DFT results

Calculations on Co2Ir2Ru (space group P-3m1) with SevenNet-l3i5 (machine-learned potential) yield an E_f of 0.07 eV atom⁻¹.
Calculations on the point defect I_Br in Y3O4Br (space group Cmcm) (1 in 4) with hybrid DFT (HSE06) yield a lattice parameter a of 4.076 Å, a lattice parameter b of 11.74 Å, a lattice constant c of 11.60 Å, an average distance from the dopant site to its 24 nearest neighbors of 3.616 Å and a volume change per atom of 0.800 %.
With DFT (r2SCAN), we obtain for the point defect Mo_Rh^{0} (site 2 of 3) in Rh5IrMo2 (space group Amm2) (32-atom cell) an average displacement of first-nearest-neighbor atoms away from the defect site of -0.001 Å and a maximum displacement of a host atom from its unrelaxed position of 0.020 Å.
With DFT-PBEsol, we obtain for the point defect Ir_Al in copper aluminate spinel (6.25% Ir) a N(E) within ~0.4 eV of EF of 0.519 states/eV per atom, a spin polarization near the Fermi level of -58.91 %, a net spin magnetisation per cell of 7.759 μB and a largest single-site spin moment (m_max) of 0.577 μB.
With HLE17, we obtain for the point defect Zn_Mn (next to 6 Fe and 6 Mn) in CoFe5Mn2 (space group P3m1) (25% Zn) a N(E) within ~0.4 eV of EF of 0.867 states/eV per atom, a spin polarization near the Fermi level of -71.99 %, a net spin magnetisation per cell of 42.32 μB and a largest single-site spin moment (m_max) of 3.794 μB.
With hybrid DFT (HSE06), we obtain for Sb substituting for Al (site 2 of 2) in SrAl4O7 (space group C2/c) (1 in 16) a computed largest eigenvalue gap in the neighborhood of the Fermi level of 4.432 eV and a computed electronic gap between occupied and empty levels of 4.432 eV. Experiment gives SrAl4O7 (C2/c) an optical gap of 5.11 eV (powder, doped with 15% Dy3+, combustion synthesis, UV absorption).
Calculations on the point defect La_Eu in Mg2EuSb2 (space group P-3m1) (1 in 6) with DFT (r2SCAN) yield a substitution energy of 0.35 eV.
Calculations on the (100) facet of ordered Hf0.5Ti0.5S2 (space group P2_1) (11.6 Å film) with TASK yield an ionization energy of 6.35 eV.